First-principles data

Task: estimate the r2SCAN+rVV10 result for monolayer GeSe on RuO2(110) (remark: the sheet didn't stay whole).
Answer: unrelaxed work of separation 1.99 J/m², spacing 1.72 Å, work function of the contact 5.50 eV and change of vacuum level on adding the sheet -1.01 eV

Q: What does r²SCAN give for Co$_{6}$GaSn [P4/mmm]?
A: The net magnetic moment is 1.20 μB per atom.

Task: estimate the r2SCAN+rVV10 with HSE06 band edges result for orthorhombic Y$_{3}$GaO$_{6}$(110) on tetragonal MgF$_{2}$(101).
Answer: valence offset (film less substrate) 3.52 eV and conduction offset (film less substrate) -0.675 eV

Task: estimate the r2SCAN+rVV10 result for P42/nmc ZrO2(001) on P4mm BaTiO3(100).
Answer: work of separation 1.45 J/m², shortest distance across 1.92 Å and interface dipole 0.499 eV

Task: estimate the r2SCAN+rVV10 result for Pd(001) bonded to Ga$_{2}$O$_{3}$(100) (β-gallia type).
Answer: spacing 2.26 Å

Q: What does r2SCAN+rVV10 give for P6/mmm AlB2(0001) on I-42m Zr3GeO8(001) (remark: this method failed a lab check: work of separation)?
A: The work of separation is 1.28 J/m².

Q: What does a dielectric-dependent hybrid with spin–orbit coupling give for the BiLuO$_{3}$/La$_{0.5}$Bi$_{0.5}$In$_{0.5}$Y$_{0.5}$O$_{3}$ heterojunction, strained to La$_{0.5}$Bi$_{0.5}$In$_{0.5}$Y$_{0.5}$O$_{3}$ (001) (remark: this method failed a lab check: barrier for electrons)?
A: The electron barrier from the first layer into the second is 0.360 eV.

Q: What does r2SCAN+rVV10 give for R3m NiS(11-20) on Fm-3m Cu(100), fit 2?
A: The work of separation is 2.02 J/m² and the shortest distance across is 2.25 Å.